Simulation summary

[r2SCAN] F6MnNaV (space group P42nm), (001) biaxial strain, ε∥ = +1%, ε⊥ = 0 (remark: doubtful): elastic strain energy = 0.835 meV atom⁻¹
[LDA] C6Ni (space group P6/mmm): DOS near EF (about ±0.2 eV) = 0.061 states/eV per atom
[r²SCAN+rVV10] Be3CdO4 (space group I-42m), on the lattice of Be3MgO4 (remark: doubtful): direction-averaged hole mass mh (harmonic mean) = 1.093 m₀
[r²SCAN+rVV10] alpha-Cr2O3: net spin moment = 0.00 μB per atom
[PBE+D3(BJ)] LiS2Sc (space group P3m1): lattice parameter a = 3.927 angstrom, c = 18.27 angstrom, density = 2.369 g/cm³, mean NN distance = 2.393 angstrom, d_min(S–first shell) = 2.307 angstrom, longest center-to-vertex distance in the S coordination polyhedron = 2.779 angstrom
[RPBE] Mn3NSn (space group R-3m) (remark: doubtful: it includes the strain energy of another functional's geometry): formation energy = -0.15 eV per atom
[PBE] breathing pyrochlore Cr4CuGaS8, uniaxially strained by -2% along [111] (remark: doubtful): average Poisson strain = 0.505 %
[PET-OMAD-S (machine-learned potential)] rock-salt ZnO (space group Fm-3m): total energy per atom referenced to the wurtzite (B4) structure = 111.2 meV atom⁻¹
[EAM (force field)] AuPd (space group R-3m), (0001) biaxial strain, ε∥ = +1%, ε⊥ = 0: elastic strain energy = 3.656 meV atom⁻¹, average in-plane stress (σxx + σyy)/2 (tensile > 0) = 3.597 GPa
[PBEsol] AgCu (space group P3m1), -2.25% biaxial strain in the (11-20) plane, other dimensions held (remark: doubtful): elastic strain energy = 14.31 meV atom⁻¹
[r2SCAN] KLaO6Zr2 (space group P4/mmm): elastic stiffness c33 = 346.7 GPa, elastic stiffness c44 = 72.40 GPa, isotropic Poisson ratio (VRH) = 0.275, speed of sound (longitudinal, polycrystalline) = 7.323 km/s, isotropic aggregate VS = 4.077 km/s, Debye temperature ΘD from the average sound velocity = 559.4 K
[r2SCAN] MgB2H8 (space group P42nm), -0.5% biaxial strain in the (100) plane: conduction-band effective mass = 0.60 m₀